DFT results

Q: What does DD-PBE0 on HSE06 geometries give for a C-on-N substitution in w-AlN (charge +2, spin 1/2, about Cs symmetry, nucleus: Al with 4 N at 1.88 to 1.91 Å, 4.96 Å from the atom with the most spin, mean of 2 alike) (remark: this charge is never the stable one; the ground state is unsure; the isotropic part lacks core polarization)?
A: The isotropic ²⁷Al hyperfine coupling a is 6.48 MHz and the axial ²⁷Al hyperfine coupling b (A∥ = a + 2b) is 1.21 MHz.

Task: estimate the r2SCAN on HSE06 geometries result for a Fe interstitial defect in sapphire (Al2O3) (charge -1, spin 1/2, about C1 symmetry, nucleus: Al with 4 O at 1.79 to 2.04 Å and 1 Fe at 2.16 Å, 2.16 Å from the atom with the most spin) (remark: this charge is never the stable one; the isotropic part lacks core polarization).
Answer: isotropic ²⁷Al hyperfine coupling a -227 MHz and axial ²⁷Al hyperfine coupling b (A∥ = a + 2b) -6.62 MHz